Crystal	Space group	Case	Functional	Heat of solution of palladium on the hafnium sublattice [eV]	Solution energy of Pd on the Hf site at saturation [eV]	Volume change per Pd atom substituting for Hf [Å^3]
rock-salt HfN	Fm-3m	dilute Pd solute	DFT-r2SCAN	2.33	3.12	3.8